First-principles data

β-Si3N4(0001) with 6.0 NH2 and 6.0 NH per nm², band of the antisymmetric N-H stretch of weakly hydrogen-bonded NH2 bonded to Hf and Si (one mode per cell) at the reacting site before the step N-Hf(NH2)(NEtMe)2* + NH3 → N-Hf(NH2)2(NEtMe)* + HNEtMe (earlier: Hf(NEtMe)4 binds at N-H and loses NEtMe as HNEtMe, then NH3 replaces the grafted group's NEtMe with NH2, releasing HNEtMe), 1.5 nm² cell; r²SCAN+rVV10 (remark: such values missed their lab check in r2SCAN+rVV10; rough for a hydrogen-bonded group); Morse estimate of the anharmonic vibrational wave number 3376 cm⁻¹
anatase TiO₂(001) surface carrying 4.7 terminal OH groups per nm², band of the O-H stretch of hydrogen-bonded OH bonded to Ti (the higher in wavenumber of 2 such; one mode per cell), 1.3 nm² cell; r²SCAN+rVV10 (remark: such values missed their lab check in r2SCAN+rVV10; the real surface's full reconstruction is left out; rough for a hydrogen-bonded group); Morse estimate of the anharmonic vibrational wave number 2745 cm⁻¹
α-cristobalite SiO₂(101) surface with 4.9 single silanol groups per nm², band of the O-H stretch of weakly hydrogen-bonded OH bonded to Si (mixed with the O-H stretch of OH bonded to Si; the higher in wavenumber of 2 such; one mode per cell) at the reacting site after the step O-SiMe3* + AlMe3 → O-AlMe2* + SiMe4 (earlier: SiMe3(NMe2) binds at O-H and loses NMe2 as HNMe2), 1.6 nm² cell; r²SCAN+rVV10 (remark: such values missed their lab check in r2SCAN+rVV10; the product may have lower forms; rough for a hydrogen-bonded group); Morse estimate of the anharmonic vibrational wave number 3587 cm⁻¹
α-Al₂O₃(0001) (hydroxylated, bridging OH: 15.3 nm⁻²), band of the O-H stretch of hydrogen-bonded OH bonded to two Al (one mode per cell) at the reacting site after the step Ru(dmbd)(CO)3 → Ru(dmbd)(CO)2* + CO (dmbd = 2,3-dimethylbutadiene), 1.4 nm² cell; r²SCAN+rVV10 (remark: such values missed their lab check in r2SCAN+rVV10; the product may have lower forms; rough for a hydrogen-bonded group); Morse estimate of the anharmonic vibrational wave number 3451 cm⁻¹
hydroxylated monoclinic HfO2(001), with 7.6 bridging OH per nm², band of the O-H stretch of hydrogen-bonded OH bonded to two Hf (4 modes per cell), 1.1 nm² cell; r²SCAN+rVV10 (remark: such values missed their lab check in r2SCAN+rVV10; rough for a hydrogen-bonded group); Morse estimate of the anharmonic vibrational wave number 3209 cm⁻¹